## Cl segregated at the Σ7 (321)[-111] symmetric tilt grain boundary in fcc Cu, Cu-site substitution at the site of greatest compression, GB area per solute 0.96 nm²
DFT (r2SCAN) results
remark: this method missed its lab check
impurity segregation energy with respect to the substitutional position in bulk Cu (negative = attractive): -1.02 eV